crystal	symmetry	functional	mean atomic volume [Å³ per atom]
TaWN2	P31m, No. 157	HISS	10.9